Zr4PSe5 in C2/m
functional: r2SCAN meta-GGA
width of hyperbolic range: 0.39 eV
mean interband ε2 from 800 to 2500 nm: 6.9